{"compound": "*Ru(CH2CHCHCH) → *Ru + *CH2CHCHCH on Ru(0001)", "method": "optB88-vdW//rev-vdW-DF2", "remark": "the same calculation in rev-vdW-DF2 missed its lab check", "activation barrier from the adsorbed reactant [eV]": 0.60}
{"compound": "reaction MoCp(CO)* → Mo(Cp)* + CO* on Mo(110)", "method": "rev-vdW-DF2", "remark": "this method missed its lab check; close to its periodic image, so may depend on the cell's size", "activation barrier from the adsorbed reactant [eV]": 1.07}